First-principles data

HfTi2SiO8 (Cmm2)
functional: HSE06
formation energy: -3.10 eV per atom

PtRh$_8$, (110) slab, around 11 Å thick, {100} surface in the parent cubic setting
functional: LDA (VWN)
density of states within about 0.2 eV of the Fermi level: 1.480 states/eV per atom

CoRuNi2Si2 (Pmn21)
functional: r²SCAN
density of states within about 0.4 eV of the Fermi level: 0.484 states/eV per atom
spin polarisation near the Fermi level: -40.84 %
shear modulus (Hill average): 82.94 GPa
Young's modulus (Hill average): 220.3 GPa
largest spin moment on one atom: 1.472 μB
energy of mixing from CoNiSi and RuNiSi in the Pnma structure: -12.94 meV/atom

V$_2$Nb$_3$N$_5$ (Cm)
functional: MACE-MPA-0 (machine-learned potential)
bulk modulus: 330 GPa

Mo3Ir (Pm-3n), Pt substituting for Ir, 1 in 8
functional: TM
density of states within about 0.4 eV of the Fermi level: 1.090 states/eV per atom

FeCo3Ni3 (P63/m)
functional: r²SCAN
density of states within about 0.4 eV of the Fermi level: 0.659 states/eV per atom
spin polarisation near the Fermi level: -58.51 %
largest spin moment on one atom: 3.000 μB

Y8CTe3S3 (R-3m), neutral Y vacancy (5-fold site), 30-atom cell, from the pure elements
functional: LDA
remark: doubtful: it includes the strain energy of another functional's geometry
formation energy: 2.41 eV

Nb$_2$TiB$_2$ (P4/mbm), (1 0 0) facet, 12.2 Å slab
functional: mBEEF
remark: doubtful: it includes the strain energy of another functional's geometry
surface energy: 3.01 J/m²

In$_2$Bi$_2$Te$_3$S$_3$ (Pm)
functional: rev-vdW-DF2
energy of mixing from BiInS3 and BiInTe3 in the R3m structure: 37.88 meV/atom

Pd$_3$CaS$_4$ (Pm$\bar{3}$n), point defect N$_{S}$, 1 out of 16
functional: CAM-B3LYP
remark: doubtful
theoretical widest gap near the Fermi level: 2.228 eV
theoretical gap between filled and empty levels: 2.228 eV

Mg$_6$Si$_2$SO (C2/m)
functional: r²SCAN
density: 2.338 g/cm³
mean distance to the nearest neighbour: 2.282 Å
lattice constant a: 10.89 Å
lattice constant b: 6.026 Å
lattice constant c: 6.425 Å
β of the conventional cell: 122.6 °

BaCaZnTe3 (Cmcm), neutral Ba-on-Ca antisite, 36-atom cell
functional: HSEsol
theoretical widest gap near the Fermi level: 1.994 eV
theoretical gap between filled and empty levels: 1.994 eV

FeGa$_7$N (I4mm)
functional: HSE06
magnetic moment: 0.36 μB per atom

ZnCd$_3$Se$_3$Te (Cm), (0 1 0) facet, 6.4 Å slab
functional: r²SCAN
surface energy: 0.30 J/m²

IrRbTe$_2$ (R$\bar{3}$m)
functional: r²SCAN
electron effective mass: 0.25 electron masses

Sr$_2$GeN$_2$ (Cmce), (1 1 0) facet, 9.7 Å slab
functional: rev-vdW-DF2
remark: doubtful: it includes the strain energy of another functional's geometry
surface energy: 0.92 J/m²